Simulation summary

B19 AuTi martensite(100) surface, 18.4 Å thick film | r2SCAN meta-GGA | net magnetic moment: 0.65 μB/atom
In2N8Sc3Y3 (Pm, no. 6), neutral In vacancy defect (Vac_In) (site 2 of 2), cell size N_atoms = 32 | GGA-PBEsol (remark: doubtful: the moment doesn't fit the electron count, so bands are partly filled on this k-mesh) | net spin moment of the cell: 1.169 μB | largest spin moment on one atom: 0.201 μB
D022 Al3V, substitutional Zn on the Al site (Zn_Al) (site 2 of 2), 1/27 substitution | HISS | density of states within about 0.4 eV of the Fermi level: 0.234 states/eV per atom
GeSi7Ti6Zr2 (Cm, no. 8), neutral Zr-on-Ti antisite (Zr_Ti) (site 3 of 5), vs. pure elements, 32 atoms/cell | MACE-MPA-0 (machine-learned potential) | formation energy: -0.30 eV
Fe6Co (R-3m), (0001) surface, 17.0 Å film | MEAM (force field) | surface energy: 2.63 J/m2
Cd3Se2Te(010) surface (Cc, no. 9), 11.4 Å thick film | GGA-PBEsol | surface energy: 0.27 J/m2
Pt2Se8SnV (C2/m, no. 12), two-dimensional structure, 2 monolayers | rVV10 | electron affinity: 5.10 eV
Br2Cl4Tl2W(110) surface (C2/m, no. 12), 11.4 Å thick film | HSEsol (remark: doubtful: it includes the strain energy of another functional's geometry) | surface energy: 0.00 J/m2
ZrNb2WN4 (P3m1), (11-20) surface, 4.5 Å film | GGA-PBEsol | surface energy: 2.42 J/m2
CsRbCd2Sb2 (P-3m1), Ge substituting for Sb, 1 in 8 | DD-r2SCANH (remark: doubtful: the run may have ended in a false, metastable or unconverged electronic or spin state) | theoretical widest gap near the Fermi level: 0.516 eV | theoretical gap between filled and empty levels: 0.000 eV | net spin moment of the cell: 0.000 μB | largest spin moment on one atom: 0.000 μB
CuPtSc (I4mm, no. 107) | WC (remark: doubtful: it includes the strain energy of another functional's geometry) | formation energy: -0.74 eV/atom
Al3In5PSb7 (Pm, no. 6), substitutional Sn on the Sb site (Sn_Sb) (site 4 of 7), 1/14 substitution | r2SCAN meta-GGA | substitution energy: 1.03 eV
In2Ga5P2As5 (Imm2), neutral As vacancy (site 5 of 5), 28-atom cell | HSE06 hybrid DFT | theoretical widest gap near the Fermi level: 0.224 eV | theoretical gap between filled and empty levels: 0.000 eV
Sc6SiZn5(010) surface (Cmmm, no. 65), 21.0 Å thick film | HSE06 hybrid DFT | work function: 3.98 eV
Al3InLa2Pd4 (C222, no. 21), substitutional Fe on the Al site (Fe_Al) (5-fold site), 1/9 substitution | SevenNet-0 (machine-learned potential) (remark: doubtful) | substitution energy: 2.45 eV
CHfZr (P3m1, no. 156), neutral Hf vacancy defect (Vac_Hf), vs. pure elements, 27 atoms/cell | rev-vdW-DF2 (remark: doubtful: it includes the strain energy of another functional's geometry) | formation energy: 4.79 eV